Calculated properties

We ran HISS on O-deficient site (V_O) with added F close to the a-Al$_{2}$O$_{3}$/a-SiO$_{2}$ interface (2.6 Å deep in a-Al$_{2}$O$_{3}$, measured from interface 1) (remark: one site in one model; a metastable level in HSE06; the glass itself may hold the carrier; the same calculation in HSE06 missed its lab check) and found that its trap energy E$_{T}$ − E$_{V}$ for the +1/0 transition, with respect to the a-Al$_{2}$O$_{3}$ valence band is 5.87 eV.
We ran HSE on indium on the phosphorus site near the Al$_{2}$O$_{3}$/indium-terminated InP(001) interface (4.7 Å into the InP from interface 2, the lower cation-terminated (001) face of InP against Al2O3, at a site bonded to 4 In) (remark: one site in one model; includes a wider rearrangement of the stack; not converged with the cell's size; this method missed its lab check) and found that its trap energy E$_{T}$ − E$_{V}$ for the +3/+2 transition, with respect to the a-Al$_{2}$O$_{3}$ valence band is 1.67 eV and its E$_{C}$ − E$_{t}$ (+3/+2, a-Al$_{2}$O$_{3}$) is 3.77 eV.
We ran HSE on O interstitial near the amorphous Al$_{2}$O$_{3}$/amorphous InGa$_{3}$Zn$_{2}$O$_{8}$ interface (charge-dependent bonding (0: 1 Al + 1 O, -2: 3 Al), 5.4 Å within a-Al$_{2}$O$_{3}$ from interface 1) (remark: one site in one model; a metastable level; this method missed its lab check) and found that its trap energy E$_{T}$ − E$_{V}$ for the -1/-2 transition, with respect to the a-Al$_{2}$O$_{3}$ valence band is 0.93 eV and its E$_{C}$ − E$_{t}$ (-1/-2, a-Al$_{2}$O$_{3}$) is 4.51 eV.
We ran HSE on O interstitial near the amorphous Al$_{2}$O$_{3}$/amorphous InGaZn$_{4}$O$_{7}$ interface (interface 1, 6.7 Å deep in a-InGaZn$_{4}$O$_{7}$, charge +2 bonded to 2 O, charge -2 bonded to 1 Ga + 1 In + 2 Zn) (remark: one site in one model; the glass itself may hold the carrier; this method missed its lab check) and found that its trap energy E$_{T}$ − E$_{V}$ for the 0/-2 transition, with respect to the a-Al$_{2}$O$_{3}$ valence band is 1.20 eV and its E$_{C}$ − E$_{t}$ (0/-2, a-Al$_{2}$O$_{3}$) is 4.23 eV.
When O interstitial near the amorphous ZrO$_{2}$/amorphous Al$_{2}$O$_{3}$ interface (on the amorphous ZrO$_{2}$ side of interface 1 at 4.3 Å, 1 O + 2 Zr neighbours in the +2 state and 3 Zr in the -2 state) is calculated with HSE (remark: one site in one model; a metastable level; its depth differs with its charge; this method missed its lab check), the trap energy E$_{T}$ − E$_{V}$ for the -1/-2 transition, with respect to the a-Al$_{2}$O$_{3}$ valence band is 1.57 eV and the E$_{C}$ − E$_{t}$ (-1/-2, a-Al$_{2}$O$_{3}$) is 3.86 eV.